DFT results

Crystal & Symmetry & System & lab value & Functional & Remark & Surface energy [J/m²] \\
\hline
theta-Al2O3 & C2/m & (100) surface, 17.4 Å film & Al2O3 (phase not stated): mean surface energy 0.905 J/m² (polycrystal) & rigid-ion Morse (force field) & - & 1.73 \\
ZrO2 & P42/nmc & (100) surface, 3.6 Å film & ZrO2 (tetragonal, P42/nmc): mean surface energy 0.9 J/m² (nanostructure, surface enthalpy, nanocrystalline samples, area from XRD crystallite size, oxide melt solution calorimetry) & PBE & - & 0.76 \\
Li$_2$N$_2$Sn & P$\bar{3}$m1, no. 164 & (10$\bar{1}$1) surface, slab thickness = 7.6 Å & - & PBEsol & doubtful: it includes the strain energy of another functional's geometry & 0.87 \\
rock-salt lanthanum monoselenide & - & (001) surface, slab thickness = 18.3 Å & - & PW91 & doubtful: it includes the strain energy of another functional's geometry & 0.48 \\
Al$_2$Ga$_2$PtZn & R3m, no. 160 & (010) surface, slab thickness = 8.4 Å & - & PW91 & doubtful: it includes the strain energy of another functional's geometry & 0.93 \\
lithium hafnate & C2/m, no. 12 & (100) surface, slab thickness = 18.7 Å & - & MACE-MPA-0 (machine-learned potential) & - & 0.56 \\
PdPtSi$_2$ & P2$_1$/m, no. 11 & (001) surface, slab thickness = 12.1 Å & - & r2SCAN & doubtful: it includes the strain energy of another functional's geometry & 1.69 \\
scandium oxide & C2/m, no. 12 & (100) surface, slab thickness = 5.6 Å & - & PBE & doubtful: it includes the strain energy of another functional's geometry & 0.92 \\
Pb2SSe & P2/m & (110) surface, 3.7 Å film & - & PBEsol & - & 0.53 \\
LiC6 & P6/mmm & (10-10) surface, 11.2 Å film & - & PBEsol & - & 4.12 \\
MnFeGe2 & P21 & (100) surface, 4.6 Å film & - & SevenNet-l3i5 (machine-learned potential) & - & 0.83 \\
ordered Mg$_{0.5}$Zn$_{0.5}$O & Pmn2$_1$, no. 31 & (100) surface, slab thickness = 9.9 Å & - & PBE & - & 1.11 \\
CN$_2$Nb$_3$ & Amm2, no. 38 & (010) surface, slab thickness = 4.6 Å & - & PET-MAD-S 1.6 (machine-learned potential) & - & 3.01 \\
N$_3$NbTa$_2$ & P$\bar{6}$2m, no. 189 & (10$\bar{1}$0) surface, slab thickness = 18.0 Å & - & SevenNet-0 (machine-learned potential) & - & 1.92 \\
Cu$_3$InO$_2$ & R$\bar{3}$m, no. 166 & (0001) surface, slab thickness = 6.5 Å & - & PBE & doubtful: it includes the strain energy of another functional's geometry & 0.11 \\
AsGaInSb & P3m1, no. 156 & (11$\bar{2}$0) surface, slab thickness = 8.6 Å & - & LDA & doubtful: it includes the strain energy of another functional's geometry & 0.39 \\
cubic zirconium oxysulfide & - & (001) surface, slab thickness = 11.5 Å & - & LDA & doubtful: it includes the strain energy of another functional's geometry & 1.61 \\
GaBNSb & P3m1 & (11-20) surface, 6.9 Å film & - & vdW-DF-cx & doubtful: it includes the strain energy of another functional's geometry & 0.38 \\
CoAs & Pnma & (001) surface, 11.7 Å film & - & PBE & - & 1.05 \\
In$_3$P$_2$Sb & P3m1, no. 156 & (11$\bar{2}$0) surface, slab thickness = 6.6 Å & - & PET-OMat-S+D3(BJ) (machine-learned potential) & - & 0.65 \\
AgLaO$_2$ & P6$_3$/mmc, no. 194 & (11$\bar{2}$0) surface, slab thickness = 3.8 Å & - & PBE+D3(BJ) & doubtful: it includes the strain energy of another functional's geometry & 0.89 \\
C$_2$Ge$_3$Si$_3$Sn$_2$ & R3m, no. 160 & (11$\bar{2}$0) surface, slab thickness = 7.4 Å & - & optB86b-vdW & doubtful: it includes the strain energy of another functional's geometry & 0.64 \\
Ga$_2$NP & P3m1, no. 156 & (11$\bar{2}$0) surface, slab thickness = 7.0 Å & - & r2SCAN & doubtful: it includes the strain energy of another functional's geometry & 0.43 \\
ramsdellite manganese dioxide & - & (001) surface, slab thickness = 9.3 Å & - & PBEsol & not the ground state & 0.72 \\